Simulation summary

Task: estimate the r²SCAN+rVV10 result for La₃SbN in Pm3̄m, No. 221.
Answer: density 7.09 g/cm³, energy above competing phases 34 meV/atom, cohesive energy 5.32 eV/atom and states at Fermi level 0.76 per eV per atom

Task: estimate the r²SCAN result for half-Heusler YAuSn in F4̄3m, No. 216.
Answer: density 8.95 g/cm³, energy above competing phases -176 meV/atom and cohesive energy 4.56 eV/atom

Q: What does optB86b-vdW give for TaNbSe₂Cl₂ in P3m1, No. 156?
A: The density is 6.71 g/cm³ and the energy above competing phases is 7 meV/atom.

Task: estimate the r²SCAN result for Lu₂FeN₃ in Immm, No. 71.
Answer: density 10.47 g/cm³, energy above competing phases 28 meV/atom and cohesive energy 6.01 eV/atom

Experiment gives Zr2InC (P63/mmc) a density of 7.1 g/cm³.
Q: What does PBE give for Zr₂InC MAX phase in P6₃/mmc, No. 194?
A: The density is 6.93 g/cm³, the energy above competing phases is -127 meV/atom, the cohesive energy is 6.37 eV/atom and the states at Fermi level is 0.27 per eV per atom.

Task: estimate the r²SCAN+rVV10 result for CaZnSb₂ in P4/nmm, No. 129.
Answer: density 5.73 g/cm³, cohesive energy 2.99 eV/atom and states at Fermi level 0.134 per eV per atom

Q: What does r²SCAN give for NaNbTeS in P6₃mc, No. 186?
A: The density is 5.32 g/cm³, the energy above competing phases is 56 meV/atom and the cohesive energy is 4.23 eV/atom.

Task: estimate the r²SCAN result for Ba₂Al₂GeSi in P6̄m2, No. 187.
Answer: density 4.22 g/cm³, energy above competing phases 2 meV/atom, cohesive energy 3.82 eV/atom and states at Fermi level 0.46 per eV per atom

Task: estimate the optB86b-vdW result for ThH₂Br₂ in Cmcm, No. 63.
Answer: density 5.81 g/cm³ and energy above competing phases 243 meV/atom

Q: What does PBEsol give for MgPtGe in F4̄3m, No. 216?
A: The density is 8.85 g/cm³ and the states at Fermi level is 0.45 per eV per atom.

Task: estimate the r²SCAN result for ordered AgCd₀.₅Zn₀.₅ in P4/mmm, No. 123.
Answer: density 9.56 g/cm³, energy above competing phases 9 meV/atom, cohesive energy 2.12 eV/atom and states at Fermi level 0.23 per eV per atom

Q: What does PBEsol give for NaMgCoH₆ in F4̄3m, No. 216?
A: The density is 2.66 g/cm³.

Q: What does r²SCAN+rVV10 give for Cu2CdTiSe4 in P-42m?
A: The density is 5.29 g/cm³ and the cohesive energy is 3.78 eV/atom.

Task: estimate the r²SCAN result for TlBiO2 in Pm.
Answer: density 8.78 g/cm³, energy above competing phases 30 meV/atom and cohesive energy 3.55 eV/atom

Q: What does r²SCAN+rVV10 give for CsCdSbSe₃ in Cc, No. 9?
A: The density is 5.16 g/cm³, the energy above competing phases is 17 meV/atom and the cohesive energy is 2.96 eV/atom.

Q: What does r²SCAN give for ZrAlGe in I4/mmm, No. 139?
A: The density is 5.91 g/cm³, the cohesive energy is 4.95 eV/atom and the states at Fermi level is 0.434 per eV per atom.

Task: estimate the r²SCAN+U result for LiNi₃O₄ in Cmmm, No. 65.
Answer: density 5.82 g/cm³, energy above competing phases 15 meV/atom and states at Fermi level 0.06 per eV per atom

Task: estimate the r²SCAN+rVV10 result for Li₄Si₇O₁₆ in Fmm2, No. 42.
Answer: density 2.16 g/cm³ and cohesive energy 6.05 eV/atom

Q: What does PBEsol give for Na₅SbS₄Br₂ in Amm2, No. 38?
A: The density is 2.70 g/cm³.

Q: What does r²SCAN+rVV10 give for TeBr2Cl2 in P2/c?
A: The density is 3.73 g/cm³ and the cohesive energy is 2.21 eV/atom.

Q: What does r²SCAN+rVV10 give for GeAsTe3 in R-3?
A: The density is 5.85 g/cm³, the energy above competing phases is 5 meV/atom and the cohesive energy is 2.95 eV/atom.

Task: estimate the r²SCAN+rVV10 result for Li₅Al₆H₂F₂ in R3̄m, No. 166.
Answer: density 2.23 g/cm³, energy above competing phases 41 meV/atom, cohesive energy 3.43 eV/atom and states at Fermi level 0.15 per eV per atom

As measured, TaC (Fm-3m) has a density of 14.65 g/cm³ (NaCl type, X-ray) and a cohesive energy of 1635 kJ/mol, or 8.473 eV per atom (B1).
Q: What does r²SCAN give for rock-salt TaC in Fm3̄m, No. 225?
A: The density is 14.43 g/cm³, the energy above competing phases is -30 meV/atom, the cohesive energy is 8.47 eV/atom and the states at Fermi level is 0.30 per eV per atom.

Q: What does r²SCAN give for Ir₄GeP in P4/mmm, No. 123?
A: The density is 16.11 g/cm³, the energy above competing phases is 83 meV/atom, the cohesive energy is 6.23 eV/atom and the states at Fermi level is 0.58 per eV per atom.